First-principles data

We ran evGW@r²SCAN on Ga2BN3 [Imm2] and found that its calculated smallest direct gap is 4.600 eV.